DFT results

We ran HSE06 on interstitial C next to interstitial F in 4H-SiC (space group P63mc) (4H polytype, charge -2, spin 1/2, about Cs symmetry, nucleus: F with 4 Si at 1.91 to 2.05 Å, part of the defect, 2.39 Å from the atom with the most spin) and found that its net unpaired spin inside the atomic Voronoi polyhedron is 0.003 electrons and its site-projected net spin of p character (PAW sphere) is 0.001 electrons.
We ran RPBE on rescaled r2SCAN geometries on the Ti-Ti pair (Ti on Cu's site) in Cu (space group Fm-3m) (108-site supercell, 4.40 Å apart, on lattice sites 4.37 Å apart, sharing 2 host neighbours) (remark: the same calculation in r2SCAN missed its lab check on indium's pairs in Cu and Ag; the interaction reaches far, so further shells and periodic images may matter) and found that its Eb (positive if bound) is 0.116 eV.
We ran r2SCAN on nitrogen incorporated in place of oxygen in a low-density amorphous InGaZnO4 network (mass density 5.53 g/cm³) (at an O site originally bonded to Zn at 1.96 Å, In at 2.05 Å, In at 2.07 Å, Fermi level at the conduction band minimum, against ½N2 and ½O2) (remark: a learned potential made the glass; not checked against measurements, and a related check on crystals missed; one site in one model) and found that its E_f (q = -1) is 4.00 eV.
When Si(100)-(2×1) with one H on each dimer atom and adsorbed ClF3 (coverage 0.85 per nm², reacted: split into Cl (on Si) and 3 × F (on Si), 3 Cl-F bonds opened) is calculated with r2SCAN+rVV10 (remark: not checked against measurements; other products may be lower), the reactive adsorption energy relative to the gas-phase molecule (negative = exothermic) is -11.08 eV.